Computed values

Formula & Symmetry & Case & Functional & Remark & Highest phonon wavenumber at q = 0 (without LO–TO splitting) [cm⁻¹] \\
\hline
Pd$_3$Sc$_2$Zr & P4/mmm, no. 123 & - & MACE-MPA-0 (machine-learned potential) & without LO-TO splitting & 197 \\
ZnHgS2 & Pmn21 & -1.5% biaxial strain in the (001) plane & Stillinger-Weber (force field) & without LO-TO splitting & 542 \\